Sr2NiP2O8 in C2/m was studied in r²SCAN, where its largest local magnetic moment (spin contribution) equals 1.700 μB.
CoCu3Al in P2_13 was studied in GGA-PBE, where its largest local magnetic moment (spin contribution) equals 0.290 μB.
KV6O15F in Amm2 was studied in r²SCAN, where its largest local magnetic moment (spin contribution) equals 0.030 μB.
SrCr2F8 in C2/m was studied in PBE+U, where its largest local magnetic moment (spin contribution) equals 2.920 μB.